compound; symmetry; functional; remark; result
CaAlBO4; P21, no. 4; r²SCAN; -; energy relative to competing phases 56 meV per atom
Mg15BeSnSi15As24P8; P1; r²SCANh; -; energy relative to competing phases 19 meV per atom
Ag2Hg2SiSe3S2; P1; r²SCAN; -; energy relative to competing phases 41 meV per atom
Pd7Al13; P3m1, no. 156; r²SCAN; -; "energy relative to competing phases 28 meV per atom; atomisation energy per atom 4.45 eV/atom; DOS at the Fermi level 0.22 per eV per atom"
Pd30Rh6Te23; P1, no. 1; r²SCAN; -; "energy relative to competing phases 45 meV per atom; DOS at the Fermi level 0.43 per eV per atom"
Ti5C4Bi; P63/mmc, no. 194; r²SCAN; with spin-orbit coupling; energy relative to competing phases 73 meV per atom
Bi8Al2CrSi9O36; Pm, no. 6; r²SCAN; -; "energy relative to competing phases 47 meV per atom; atomisation energy per atom 5.44 eV/atom"
Hf29TiO32N18; Cm, no. 8; r²SCAN; -; energy relative to competing phases 36 meV per atom